## Al<sub>4</sub>NP<sub>3</sub> in Amm2, #38, (001) plane strained biaxially by +0.75%
GGA-PBEsol results
atomic volume: 17.6 Å^3/atom

## K4SeSO6 in P3m1, #156, -1% biaxial strain in the (0001) plane
r²SCAN+D3(BJ) results
lowest zone-center optical phonon frequency (negative if imaginary): -65.51 cm⁻¹
mean high-frequency relative permittivity: 2.494
directionally averaged long-wavelength refractive index: 1.579
birefringence (n<sub>e</sub> − n<sub>o</sub>): -0.044

## BaAg<sub>2</sub>Se<sub>2</sub> in I4/mmm, #139
HSE results
computed energy gap: 1.51 eV

## Co<sub>2</sub>P<sub>2</sub>SeS in P2<sub>1</sub>, #4
HSE results
mixing energy relative to CoPSe and CoPS in the P213 structure: 14.79 meV/atom

## CaAu4ZnIn in I-4m2
GGA-PBEsol results
volumetric mass density: 12.61 g/cm³
mean nearest-neighbour (NN) spacing: 2.790 angstrom
cell length a: 7.008 angstrom
c-axis length: 5.406 angstrom
mean distance between the calcium site and the 20 closest atoms: 3.437 angstrom

## NiCu<sub>2</sub>Al in P4/mmm, #123
LDA results
near-Fermi-level density of states (DOS, window half-width ≈ 0.2 eV): 0.438 states/eV per atom
Fermi-surface average of v<sub>F</sub>: 5.658 10⁵ m/s

## Cs<sub>2</sub>K<sub>2</sub>NaLi<sub>3</sub>Te<sub>4</sub> in Fmm2, #42
HISS results
remark: doubtful: it includes the strain energy of another functional's geometry
mixing energy relative to CsKNa<sub>2</sub>Te<sub>2</sub> and CsKLi<sub>2</sub>Te<sub>2</sub> in the P4mm structure: 10.06 meV/atom

## Sr<sub>4</sub>NBiO in I4mm, #107
r²SCAN+D3(BJ) results
remark: doubtful: it includes the strain energy of another functional's geometry
ΔE<sub>f</sub>: -1.34 eV per atom

## V<sub>4</sub>GaSiN<sub>2</sub> in P-6m2, #187
LDA results
remark: doubtful: it includes the strain energy of another functional's geometry
ΔE<sub>f</sub>: -1.03 eV per atom

## HgZn<sub>3</sub>S<sub>2</sub>Se<sub>2</sub> in P3m1, #156
Stillinger-Weber (force field) results
isotropic shear modulus μ (Hill approximation): 27.98 GPa
Hill Young's modulus E<sub>H</sub>: 74.62 GPa
C<sub>11</sub>: 113.5 GPa
C<sub>12</sub>: 55.39 GPa
C<sub>13</sub>: 53.40 GPa
C<sub>33</sub>: 120.1 GPa

## ScCo<sub>2</sub>Sn in Fm-3m, #225, at 15 GPa
GGA-PBEsol results
computed energy gap: 0.00 eV

## Cd6Zn2SSe7 in P3m1, +3% biaxial strain in the (0001) plane
HSE results
computed energy gap: 1.62 eV

## SnGe3S2Se2 in R3m, at 6 GPa
HSE12s results
atomic volume: 20.5 Å^3/atom

## Pt<sub>2</sub>AuZn<sub>3</sub> in P4/mmm, #123, at 3 GPa
HSE results
remark: without LO-TO splitting
highest optical phonon frequency at Γ: 217 cm⁻¹

## ScRhSi in P-62m, #189
SCAN results
remark: doubtful: it includes the strain energy of another functional's geometry
ΔE<sub>f</sub>: -1.17 eV per atom

## TiCuZn in P4mm, #99, fixed TiRhZn cell
GGA-PBEsol results
magnetic moment per atom: 0.10 Bohr magnetons per atom

## In3GaSe2S2 in R3m, at 4.5 GPa
TASK results
computed E<sub>g</sub>^dir: 1.865 eV

## MgZnSi2Sb3P in P1, +1.6% uniaxial strain along [001], other dimensions held
GGA-PBEsol results
strain energy per atom: 2.069 meV/atom
axial stress under uniaxial loading (tensile positive): 1.584 GPa

## Zr<sub>6</sub>AuAg in Pm-3, #200
LDA results
ΔE<sub>f</sub>: -0.25 eV per atom

## Sr4Te3 in R-3m, +1% uniaxial strain along [11-20]
HSE results
strain energy per atom: 0.419 meV/atom
axial stress under uniaxial loading (tensile positive): 0.346 GPa

## SnSi<sub>2</sub>Ge in Cm, #8
SCAN results
remark: doubtful: it includes the strain energy of another functional's geometry
ΔE<sub>f</sub>: 0.12 eV per atom

## Y3Sc2In2N7 in R-3m
GGA-PBEsol results
remark: doubtful
mean high-frequency relative permittivity: 9.951
isotropic average of the lattice thermal conductivity tensor at room temperature: 8.101 W/mK
basal-plane (⊥ c) lattice thermal conductivity at room temperature: 9.088 W/mK
c-axis phonon thermal conductivity κ<sub>ph</sub> at room temperature: 6.128 W/mK
direction-averaged lattice contribution to the thermal conductivity at room temperature with every element isotopically pure: 8.105 W/mK
directionally averaged long-wavelength refractive index: 3.155

## Sr<sub>2</sub>CaZn<sub>2</sub>P<sub>4</sub> in C2/m, #12
MACE-MPA-0 (machine-learned potential) results
atomic volume: 22.3 Å^3/atom

## TiVInC in P-6m2, #187
HSE results
near-Fermi-level density of states (DOS, window half-width ≈ 0.2 eV): 0.300 states/eV per atom